Simulation summary

Calculations on a Ga atom (bonded to 4 O at 1.80 to 1.88 Å) (the lower in coupling of 2 such) in Ga-Zn-O in the amorphous phase (Ga:Zn at. ratio 2:1) (defect-free, quenched sample 4) with HSE06 on r2SCAN geometries (remark: such values missed their lab check; a learned potential made the glass) yield a quadrupole coupling C_Q of ⁷¹Ga of -11.1 MHz.
Calculations on a Ga atom (bonded to 4 O at 1.83 to 1.95 Å) (the 2nd highest in coupling of 3 such) in amorphous mixed oxide of indium, gallium and zinc in the atomic proportions 1:4:1 (defect-free, quenched sample 7) with r2SCAN meta-GGA (remark: such values missed their lab check; a learned potential made the glass) yield a quadrupole coupling C_Q of ⁷¹Ga of 19.3 MHz and a field-gradient asymmetry η of 0.53.